Simulation summary

| Compound | Space group | Case | Functional | Result |
|---|---|---|---|---|
| Mg2Zn3SeS4 | Cmc21 | - | r2SCAN meta-GGA | ΔH_f -1.22 eV per atom |
| V3Fe | Pm-3n | (111) surface plane, NM calculation | DFT (PBEsol) | E_vac − E_F 3.89 eV |
| Gd3AlO | P4/mbm | - | r2SCAN meta-GGA | highest magnetic moment on any atom 7.08 μ_B; saturation magnetization 2.39 T; absolute value of the spin polarization at E_F 28 %; energy by which FM order is favored over the best competing order 5 meV per magnetic atom |
| RbAg2AsS4 | I-42m | (101) surface plane | r2SCAN meta-GGA | surface energy γ 0.22 J/m2 |
| Na2Zn2O3 | P43212 | - | r2SCAN meta-GGA | κ_lat along the a axis at 300 K from the phonon Boltzmann equation in r2SCAN 3.71 W/m-K; r2SCAN lattice thermal conductivity κ_L in the b direction at 300 K from the phonon Boltzmann equation 3.71 W/m-K; lattice thermal conductivity κ_L in the c direction at 300 K from the phonon BTE with the r2SCAN functional 3.56 W/m-K; κ-weighted median phonon MFP (r2SCAN, BTE, 300 K) 34.3 nm; average lattice thermal conductivity κ_L at 300 K without isotope scattering (Boltzmann transport equation, r2SCAN) 3.68 W/m-K; τ_4ph⁻¹/τ_tot⁻¹ for heat-carrying modes (r2SCAN-BTE, T = 300 K) 9.6 % |
| Ba3PbCl4F4 | P4mm | - | BSE on r2SCAN | Cl K-edge XLD 0.30 Mb; BSE core-exciton binding energy of the first Cl K-edge peak 0.8 eV |
| Ba3Sc2WO9 | P-3m1 | - | r2SCAN meta-GGA | magnetization M 0.00 μ_B/atom |
| La2InTe | Cmcm | - | the Boltzmann equation for a metal (r2SCAN, scaled by Ziman's formula, with PBEsol's spin-orbit correction) | phonon contribution to the resistivity at 77 K from Ziman's formula with the r2SCAN functional and any spin-orbit coupling (SOC) correction 14.84 uOhm cm |